Computed values

compound & space group & method & reflectance at a wavelength of 450 nm [%] & reflectance at a wavelength of 550 nm [%] & reflectance at a wavelength of 633 nm [%] & reflectance at a wavelength of 650 nm [%] \\
\hline
BaPd5Al2 & Immm & DFT (r2SCAN) & 56 & 54 & 57 & 57 \\